Task: estimate the r2SCAN result for the Σ9(221)[1-10] STGB in CsCl-type RuAl with W substituted for Al (1.25 solute atoms per nm²) (remark: not checked against measurements; the solute's site lies off the boundary plane).
Answer: lowest segregation energy relative to the same kind of site in bulk RuAl (negative if bound) 0.39 eV